Computed values

WZ AlN(0001) between (0001)-oriented ruthenium plates with no voltage across them, 8 cation planes thick, hcp Ru strained to fit the film, abrupt single-domain model, with 1/3 H added for each outermost cation at its top interface, polarized toward the top interface | PBEsol on r²SCAN+rVV10 geometries (remark: not checked against measurements; includes any change in the interface's reconstruction) | change in total energy upon H addition to the stoichiometric interface, vs. H₂ at 0 K, uncorrected: -0.42 eV per H added